DFT results

* SiC (space group P63mc), Ta on Si's site at the threading edge (a-type) dislocation, 4H polytype, Burgers vector 1/3⟨11-20⟩, line along [0001], glide plane (1-100), lowest core structure found, one defect per 10.1 Å of line: r2SCAN nearest-neighbor distance of Ta at the dislocation core, charge state 0 1.94 Å, net atomic charge of Ta at the dislocation core from Löwdin population analysis, charge state 0 1.12 e, Hirshfeld μ(Ta), core site, charge state 0 0.13 μ_B, lowest-energy site to core center distance (q = 0) 0.8 Å, excess Voronoi volume, in the undecorated dislocation core, of the lowest-energy site for defect charge 0 36.3 %